First-principles data

1. the 180° domain wall on (100) in tetragonal Pb0.667Sr0.333TiO3, one random arrangement of 180 sites: r2SCAN+rVV10 (remark: not checked against measurements; its three steps pass no Sr) mean E_b for domain wall motion by one step, wall kept flat 26 mJ/m²
2. 180° domain wall on the (101̄0) plane in wurtzite Ga₀.₇₅₀Sc₀.₂₅₀N, IDB* zigzag wall, one random alloy configuration, 216-site supercell: PBEsol on r2SCAN+rVV10 geometries (remark: not checked against measurements; the path didn't fully converge) mean E_b for domain wall motion by one step, wall kept flat 360 mJ/m²
3. 180° domain wall on the (010) plane of Pca2_1 Hf₀.₉₁₇La₀.₀₄₂Ta₀.₀₄₂O₂, tetragonal order parameter not reversed, polar layers in phase, one randomly generated arrangement with 216 sites: PBEsol on r2SCAN+rVV10 geometries (remark: not checked against measurements) mean barrier for the wall to move one step, held flat (with oxygen staying in its cation tetrahedron) 91 mJ/m²
4. the 180° domain wall on (010) in polar orthorhombic (Pca21) Hf0.929La0.036Ta0.036O2, with the tetragonal pattern reversed and the polar layers in register, which is locally Pbca, one random arrangement of 168 sites: r2SCAN+rVV10 (remark: not checked against measurements; its three steps pass no Ta) mean barrier for the wall to move one step, held flat (with oxygen crossing the cation plane) 286 mJ/m²
5. the 180° domain wall on (10-10) in wurtzite Al0.583In0.417N, the zigzag inversion boundary IDB*, one random arrangement of 216 sites: PBEsol on r2SCAN+rVV10 geometries (remark: not checked against measurements; the path didn't fully converge) mean E_b for domain wall motion by one step, wall kept flat 491 mJ/m²
6. 180° domain wall on the (101̄0) plane in wurtzite Al₀.₅₇₄Mg₀.₂₁₃Zr₀.₂₁₃N, IDB* zigzag wall, one random alloy configuration, 216-site supercell: r2SCAN on r2SCAN+rVV10 geometries (remark: not checked against measurements; the path didn't fully converge) mean E_b for domain wall motion by one step, wall kept flat 229 mJ/m²
7. the 180° domain wall on (11-20) in wurtzite Al0.833Gd0.167N, the armchair inversion boundary, one random arrangement of 240 sites: HSE06 on r2SCAN+rVV10 geometries (remark: not checked against measurements; the path didn't fully converge) mean E_b for domain wall motion by one step, wall kept flat 242 mJ/m²
8. 180° domain wall on the (112̄0) plane in wurtzite Al₀.₇₅₀Y₀.₂₅₀N, armchair IDB, one random alloy configuration, 240 sites: r2SCAN+rVV10 (remark: not checked against measurements; the path didn't fully converge) mean E_b for domain wall motion by one step, wall kept flat 179 mJ/m²